SnGeTe₂ in No. 43, (100) slab, 15.1 Å thick layer; DFT-r2SCAN; E_vac − E_CBM 4.22 eV
Mg2VBr6 in C2/m, sheet, 1 layer; r²SCAN+D3(BJ); E_vac − E_CBM 2.95 eV